We ran PBEsol on r2SCAN geometries on Zn diffusion via vacancies in IrO2 [P4_2/mnm, tetragonal] (on Ir's site, paired with a vacancy of Ir, rich limits set by the pure elements or spontaneous vacancies, ignoring other compounds) (remark: the same calculation in r2SCAN missed its lab check; a structure wasn't relaxed in its final electronic state; diffusion in real samples may be far faster) and found that its Q with thermal equilibrium vacancies (Ir-rich limit) is 7.11 eV and its Q with thermal equilibrium vacancies (O-rich limit) is 4.46 eV. When Fe diffusion via vacancies in ZrC [Fm-3m, cubic] (on Zr's site, paired with a vacancy of Zr, rich limits set by the pure elements or spontaneous vacancies, ignoring other compounds) is calculated with PBEsol on r2SCAN geometries (remark: the same calculation in r2SCAN missed its lab check; a lower path may be missing; diffusion in real samples may be far faster), the Q with thermal equilibrium vacancies (Zr-rich limit) is 9.73 eV and the Q with thermal equilibrium vacancies (C-rich limit) is 8.76 eV.